HSE06 hybrid DFT gives tetragonal CdLaMg5Y in P4/mmm a DOS within ~0.4 eV of EF of 0.389 states/eV per atom, a polycrystalline shear modulus in the Voigt-Reuss-Hill approximation of 26.85 GPa, a modulus of elasticity (Hill average) of 66.31 GPa, a C11 of 84.90 GPa, a C12 of 7.50 GPa and a C13 of 32.33 GPa.
SevenNet-0 (machine-learned potential) gives Os4SiGe3 in R3 a polycrystalline shear modulus in the Voigt-Reuss-Hill approximation of 22.71 GPa, a modulus of elasticity (Hill average) of 65.32 GPa, a highest Gamma-point phonon wavenumber of the calculated cell of 407.9 1/cm, a ΔH_mix relative to OsGe (P213) and OsSi (P213) of -11.58 meV/atom, a Poisson's ratio (Hill) of 0.438 and a longitudinal wave velocity of the polycrystalline aggregate of 3.780 km/s.
HSE06 hybrid DFT gives the (11-20) surface of SrPdAs in P63/mmc (6.4 Å film) an E_vac − EF of 3.35 eV.
BEEF-vdW gives monoclinic AsSe3Tl in P21 a hole eff. mass (directional harmonic avg.) of 0.649 m_e.
DFT (PBEsol) gives the (110) monoclinic Br5Na2Tl3 surface in C2/m (8.4 Å slab) a surface energy σ of 0.24 J/m^2.
HSE06 hybrid DFT gives the point defect Nb_Hf in rhombohedral HfPd4Sc3 in R-3m (substituted fraction x = 1/4) a DOS within ~0.4 eV of EF of 0.554 states/eV per atom.
DFT-LDA predicts that the neutral point defect V_Au in cubic Au3In in Pm-3m (gold-rich, 32 atoms/cell) (remark: doubtful: it includes the strain energy of another functional's geometry) has an energy of formation of 0.75 eV.
HSE06 hybrid DFT gives the (11-20) rhombohedral calcium ruthenium trioxide surface in R-3c (8.2 Å slab) (remark: doubtful) a CBM depth below vacuum of 4.24 eV.
DFT (PBEsol) gives Li substituting for Co (site 1 of 2) in Co2Si in Pnma (1 in 16) an a-axis lattice constant of 4.811 angstrom, a b-axis lattice constant of 3.687 angstrom, a c-axis lattice parameter of 6.961 angstrom, an avg. dopant–NN distance (13 neighbors) of 2.510 angstrom and a ΔV/V (per-atom volumes) of 0.361 %.
r2SCAN meta-GGA predicts that Co8BC3 in C2/m has a mass density of 7.848 g cm⁻³, a mean nearest-neighbor separation of 1.890 angstrom, an a-axis lattice constant of 8.515 angstrom, a b-axis lattice constant of 5.791 angstrom, a c-axis lattice parameter of 6.146 angstrom and a conventional unit-cell parameter β of 133.6 °.
PET-MAD-S 1.6+D3(BJ) (machine-learned potential) gives monoclinic F6InRh in C2/m an atomic volume of 13.0 Å^3/atom.
HSE06 hybrid DFT predicts that triclinic ordered ZnAl0.75In0.25NO in P1 has a strong-absorption edge at α = 10 × 10⁴ cm⁻¹ of 4.098 eV, a reflectance at 589 nm of 11.99 %, a refractive index at 589 nm of 2.059, an imaginary part of the refractive index at 589 nm of 0.000, a refractive index at 193 nm of 2.330 and an imaginary part of the refractive index at 193 nm of 0.492.